formula & symmetry & system & theory & remark & surface energy γ [J/m2] \\
\hline
Cs$_2$CrF$_6$ & Fm$\bar{3}$m & (110) slab, slab thickness = 12.6 Å & PBEsol & - & 0.14 \\
Zr6FeCo5 & Cmmm & (010) surface, 13.3 Å film & HSE06 & doubtful: it includes the strain energy of another functional's geometry & 2.12 \\
Ca$_3$Rh & Pnma & (010) slab, slab thickness = 9.3 Å & r2SCAN & - & 0.53 \\
Pd$_2$Au$_2$Cu & C2/m & (110) slab, slab thickness = 14.1 Å & optB88-vdW & doubtful: it includes the strain energy of another functional's geometry & 1.62 \\
KAsF$_6$ & C2/m & (001) slab, slab thickness = 12.6 Å & SevenNet-0 (machine-learned potential) & - & 0.02 \\
PtZn$_3$ & I4/mmm & (100) slab, slab thickness = 5.6 Å & r2SCAN & - & 1.48 \\
CsK$_2$Au$_2$ & Cmc2$_1$ & (100) slab, slab thickness = 5.1 Å & HSE06 & doubtful: it includes the strain energy of another functional's geometry & 0.12 \\
LaSbO$_4$ & C2/c & (001) slab, slab thickness = 8.2 Å & HSE06 & - & 1.06 \\
Sc$_4$Rh$_2$Ga & R$\bar{3}$m & (0001) slab, slab thickness = 14.5 Å & HSE06 & doubtful: it includes the strain energy of another functional's geometry & 1.10 \\
Ba$_2$Sr$_2$Ca$_3$ & P$\bar{1}$ & (010) slab, slab thickness = 17.0 Å & r²SCAN+SOC & doubtful: it includes the strain energy of another functional's geometry & 0.45 \\
SrTlO$_2$Br & P2$_1$/m & (001) slab, slab thickness = 16.4 Å & r2SCAN & - & 0.53 \\
CrB-type YSi & Cmcm & (001) surface, 11.4 Å film & LDA & doubtful: it includes the strain energy of another functional's geometry & 1.53 \\